First-principles data

monoclinic GaIn3AsSb3 in Cm, #8 (+1.5% uniaxial strain along [100]) was studied in DFT (PBEsol), where its E_strain equals 1.616 meV atom⁻¹ and its longitudinal stress in uniaxial tension (+) or compression (−) equals 1.122 GPa.